{"compound": "cubic Mn3Ir", "space_group": "Pm-3m", "system": "(111) surface, d_slab = 8.2 Å", "method": "rev-vdW-DF2", "remark": "doubtful: the cells may be in different spin or electronic states, so their differences needn't come from the stated change", "magnetic moment [μ_B/atom]": 0.07}
{"compound": "TlCrVI6", "space_group": "P312", "method": "HSE", "magnetic moment [μ_B/atom]": 0.67}
{"compound": "NbV3Te8", "space_group": "R-3m", "system": "sheet, 2 layers", "method": "DFT-LDA", "magnetic moment [μ_B/atom]": 0.32}
{"compound": "monoclinic MnZrS3", "space_group": "P2_1/m", "system": "(001) surface, d_slab = 14.4 Å", "method": "DFT-LDA", "magnetic moment [μ_B/atom]": 0.96}
{"compound": "rhombohedral PuB2C", "space_group": "R-3m", "method": "DFT-LDA", "magnetic moment [μ_B/atom]": 1.12}
{"compound": "hexagonal EuCdSn", "space_group": "P6_3mc", "system": "(10-10) surface, d_slab = 4.2 Å", "method": "HSE", "magnetic moment [μ_B/atom]": 2.34}
{"compound": "trigonal CoAg3Cu2", "space_group": "P3m1", "system": "(11-20) surface, d_slab = 4.1 Å", "method": "r²SCAN", "magnetic moment [μ_B/atom]": 0.35}
{"compound": "tetragonal Ta3NbMn2Ru6", "space_group": "I4mm", "method": "AM05", "magnetic moment [μ_B/atom]": 0.73}
{"compound": "EuNiGe3", "space_group": "I4mm", "system": "(100) surface, 8.6 Å film", "method": "r²SCAN", "magnetic moment [μ_B/atom]": 1.36}
{"compound": "tetragonal BaMnCoP2", "space_group": "I-4m2", "system": "(100) surface, d_slab = 7.6 Å", "method": "optB88-vdW", "magnetic moment [μ_B/atom]": 0.47}
{"compound": "tetragonal TiAlIr2Co8", "space_group": "P-4m2", "method": "r²SCAN", "remark": "doubtful", "magnetic moment [μ_B/atom]": 1.21}
{"compound": "Pt2PdNi4", "space_group": "R3m", "system": "(11-20) surface, 6.6 Å film", "method": "GGA-PBEsol", "magnetic moment [μ_B/atom]": 0.57}
{"compound": "trigonal RuIr2Co2", "space_group": "P-3m1", "method": "OFR2", "magnetic moment [μ_B/atom]": 0.69}
{"compound": "cubic VIrCuGa", "space_group": "F-43m", "system": "(110) surface, d_slab = 10.5 Å", "method": "GGA-PBEsol", "magnetic moment [μ_B/atom]": 0.17}
{"compound": "rhombohedral Fe6Co", "space_group": "R-3m", "method": "HISS", "remark": "doubtful: the cells may be in different spin or electronic states, so their differences needn't come from the stated change", "magnetic moment [μ_B/atom]": 2.64}
{"compound": "tetragonal CrCoPt2", "space_group": "P4/mmm", "method": "DFT-LDA", "remark": "doubtful", "magnetic moment [μ_B/atom]": 0.28}